Q: What does DFT-HSE06 give for AlAs3GaIn2P (space group Cm, no. 8) (remark: doubtful: it includes the strain energy of another functional's geometry)?
A: The excess enthalpy over a mechanical mixture of P3m1 In3GaPAs3 and P3m1 Al3GaPAs3 is 4.101 meV atom⁻¹.